Calculated properties

formula & case & theory & remark & result \\
\hline
clean (0001) face of Al2O3 in the alpha phase & surface O atom (bonded to 5 Al; 2.2 Å below the adsorbate-free surface's top heavy atom; one of 2 alike) beside reacted InMe3 (split into CH3In (on O) and 2 × CH3 (on Al)), areal coverage of 0.73 per square nanometer & r²SCAN ΔSCF on r²SCAN+rVV10 geometries & its lab check passed, but had no case like this; other products may be lower & core-level O 1s binding energy (from the vacuum level of the adsorbate-free surface, calibrated to one measured line) 535.71 eV; core-level O 1s binding-energy shift (relative to the substrate's own line) 0.37 eV; initial-state part of the O 1s shift (relative to the substrate's own line) 0.43 eV; final-state (screening) part of the O 1s shift (relative to the substrate's own line) -0.06 eV \\
α-cristobalite SiO2(101) with 4.9 single silanols per nm² & surface O atom (bonded to H and Si, and to Hf of the adsorbate; donating an H bond to O; level with the adsorbate-free surface's top heavy atom) beside the adsorbed product of the step O-Hf(NEtMe)3* + N2H4 → O-Hf(NEtMe)2(NHNH2)* + HNEtMe (earlier: Hf(NEtMe)4 binds at O-H and loses NEtMe as HNEtMe), coverage 0.61 per nm² & HSE06 ΔSCF on r²SCAN+rVV10 geometries & its lab check passed, but had no case like this; the product may have lower forms & core-level O 1s binding energy (from the vacuum level of the adsorbate-free surface, calibrated to one measured line) 538.52 eV; core-level O 1s binding-energy shift (relative to the substrate's own line) 0.57 eV \\